DFT results

| compound | symmetry | case | method | γ_surf [J/m²] |
|---|---|---|---|---|
| low-temperature orthorhombic NaCN | No. 59 | (001) slab, slab thickness = 14.6 Å | PET-MAD-S 1.6 (machine-learned potential) | 0.5 |